Calculated properties

Q: What does PBE0 give for monoclinic Cd$_2$Pb$_2$S$_3$Te (space group Cm, #8) (uniaxially strained by +1.6% along [010], zero transverse strain)?
A: The calculated E$_g$^dir is 2.382 eV.